At the DFT-LDA level, Vac$_\text{Si}^{×}$ (next to 6 Co, 1 Ni and 6 Si) in Co$_3$NiSi$_4$ (space group R3) (pure-element reservoirs, 32-atom supercell) (remark: doubtful: it includes the strain energy of another functional's geometry) shows a defect formation energy of 1.85 eV.

According to DFT (r2SCAN), the MnFe$_3$(010) surface (space group Cmmm) (6.0 Å thick film) has a density of states within about 0.2 eV of the Fermi level of 1.014 states/eV per atom, a spin polarisation near the Fermi level of -61.25 % and a largest spin moment on one atom of 3.537 μB.

According to DFT (PBEsol), the Sr2PbO4-type dicadmium stannate(010) surface (10.0 Å thick film) has an ionization energy of 5.96 eV.

At the DFT (r2SCAN) level, the Zn$_2$SeS(11-20) surface (space group P3m1) (3.9 Å thick film) shows a calculated band gap of 3.43 eV.